DFT results

r2SCAN+rVV10 with HSE06 band edges predicts that P63/mmc Pt2Si3(0001) on P-3m1 CaMg2As2(0001), fit 2 (remark: this method failed a lab check: a barrier's change between two metals on one substrate) has a φBn of 0.380 eV and a φBp of 1.46 eV.
r2SCAN+rVV10 with HSE06 band edges predicts that Pm-3m Ni3Ge(100) on Cmc21 Ca3Ti2O7(100) (remark: this method failed a lab check: a barrier's change between two metals on one substrate) has a φBn of 0.835 eV and a φBp of 3.20 eV.
r2SCAN+rVV10 with HSE06 band edges predicts that a film of fluorite-type NiSi2(111) on rhombohedral InGaZnO4(11-20) (remark: this method failed a lab check: a barrier's change between two metals on one substrate) has a φBn of -0.131 eV and a φBp of 3.12 eV.
r2SCAN+rVV10 with HSE06 band edges gives a film of hexagonal Tc(0001) on X1-La2SiO5(10-1), lattice match 3 (remark: this method failed a lab check: a barrier's change between two metals on one substrate) a φBn of 2.56 eV and a φBp of 3.68 eV.
r2SCAN+rVV10 with HSE06 band edges gives a film of orthorhombic Pd7Se4(010) on trigonal TiS2(0001) (remark: this method failed a lab check: a barrier's change between two metals on one substrate) a φBn of 0.282 eV and a φBp of 0.333 eV.
r2SCAN+rVV10 with HSE06 band edges gives 1L WSe2/Pt(100) (remark: this method failed a lab check: a barrier's change between two contacts, against spectra) a φBn of 1.07 eV and a φBp of 0.679 eV.
Measurements on Ir on Si find a Schottky barrier for electrons of 0.77 eV (300 K, n-type; average where reported values spread) and a Schottky barrier for holes of 0.25 eV ((001) face, laterally homogeneous, image-force corrected, I/V). r2SCAN+rVV10 with HSE06 band edges predicts that a film of cubic Ir(110) on cubic Si(111), lattice match 4 (remark: this method failed a lab check: a barrier's change between two metals on one substrate) has a φBn of 0.500 eV and a φBp of 0.616 eV.
r2SCAN+rVV10 with HSE06 band edges predicts that 1L PdS2/HfTe2 (remark: this method failed a lab check: a barrier's change between two contacts, against spectra) has a φBn of 0.862 eV and a φBp of 1.37 eV.
r2SCAN+rVV10 with HSE06 band edges gives Pnma PdSi(011) on Cccm SrGa2Te4(010) (remark: this method failed a lab check: a barrier's change between two metals on one substrate) a φBn of -0.00456 eV and a φBp of 0.851 eV.
r2SCAN+rVV10 with HSE06 band edges gives 1L ZrS2/W(100) (remark: the sheet didn't stay whole; this method failed a lab check: a barrier's change between two contacts, against spectra) a φBn of 0.563 eV and a φBp of 1.42 eV.
r2SCAN+rVV10 with HSE06 band edges gives Pm-3m Pd3Sn(111) on P-3m1 SrMg2Bi2(0001) (remark: this method failed a lab check: a barrier's change between two metals on one substrate) a φBn of 0.520 eV.
r2SCAN+rVV10 with HSE06 band edges gives a film of cubic ScS(100) on orthorhombic Sb2S3(100) (remark: this method failed a lab check: a barrier's change between two metals on one substrate) a φBn of 0.134 eV and a φBp of 1.65 eV.